We ran r2SCAN + spin-orbit coupling on orthorhombic YNi$_{4}$Pt in Cmmm, orthorhombic and found that its magnetic anisotropy constant is 0.27 MJ/m³ and its magnetic anisotropy energy is 0.035 meV per magnetic atom.
When orthorhombic Ni$_{2}$Rh$_{3}$Pt$_{3}$ in Pmmm, orthorhombic is calculated with r2SCAN + spin-orbit coupling, the magnetic anisotropy constant is 0.22 MJ/m³ and the magnetic anisotropy energy is 0.038 meV per magnetic atom.
When trigonal Ti$_{2}$Co$_{3}$In in P$\bar{3}$m1, trigonal is calculated with r2SCAN + spin-orbit coupling, the magnetic anisotropy constant is -0.044 MJ/m³ and the magnetic anisotropy energy is -0.0076 meV per magnetic atom.
When orthorhombic YCoZn$_{2}$ in Cmcm, orthorhombic is calculated with r2SCAN + spin-orbit coupling, the magnetic anisotropy constant is 0.0048 MJ/m³ and the magnetic anisotropy energy is 0.0021 meV per magnetic atom.